Calculated properties

Crystal, Space group, Case, Method, VBM depth below vacuum [eV]
ScSbS3, Pnma, (001) surface, r2SCAN+D4, 6.05
H12IrMgNaY2, R3m, (11-20) surface plane, r2SCAN, 5.25
CdCs2SnTe4, Fddd, (011) surface plane, r2SCAN+rVV10, 4.41
NbO4Si, I4_1/amd, (100) surface plane, r2SCAN, 4.29
F5LiMnNa2, Ima2, (100) surface plane, r2SCAN+U, 4.50
Mg8Te9Tl2, Pm-3m, (111) surface plane, r2SCAN+rVV10, 5.14
CaGa3N3, R3m, (11-20) surface plane, r2SCAN, 3.97
InGaSe3, Cm, (010) surface, r2SCAN+rVV10, 5.93
tetragonal FOY, P4/nmm, (101) surface plane, r2SCAN, 6.28
LuYO3, P63cm, (11-20) surface, r2SCAN, 5.30
Se4Sn2Zr, Pbam, (110) surface plane, r2SCAN+rVV10, 4.78
PdSeSi, Pca2_1, (010) surface plane, r2SCAN, 5.69